| compound | space group | system | theory | result |
|---|---|---|---|---|
| TiMnH | P4/mmm | double counting: fixed, bands: r2scan, kelvin: 600 | r²SCAN+DMFT at 600 K with a fixed double counting | relative DMFT spectral weight of the magnetic ions at the poorer gap edge (taken as 0 for no gap or a gap set by a wide band) 0.00 % |
| Lu₂O₆Ru | Pbca | - | r²SCAN | total magnetic moment per atom 0.00 μB per atom |
| Co₃Cu₆Ni | R3m | - | r²SCAN | calculated density 9.20 g/cm3; signed distance to the hull of all other phases (positive above) 47 meV/atom; atomization energy per atom 4.18 eV atom⁻¹; DOS at the Fermi level 0.54 per eV per atom |
| As₂Mn₂Sr₂Te₅Zn₄ | I4̄m2 | - | r²SCAN+rVV10 | K_0 50 GPa |
| Ba₂CaCs₆I₁₂ | R3̄ | - | HSE | calculated E_g^dir 4.72 eV |
| B₆BaO | P4/mmm | - | r²SCAN | average volume per atom 11.5 Å^3/atom |
| rhombohedral Al4C3 | R-3m | - | diffusion Monte Carlo on cohesion (with LDA's fixed nodes, against r²SCAN) | diffusion Monte Carlo correction to the cohesive energy -0.01 eV atom⁻¹ |
| Co3Te4 | Fd-3m | - | r²SCAN | calculated density 7.45 g/cm3; signed distance to the hull of all other phases (positive above) 58 meV/atom; atomization energy per atom 3.41 eV atom⁻¹; DOS at the Fermi level 0.25 per eV per atom |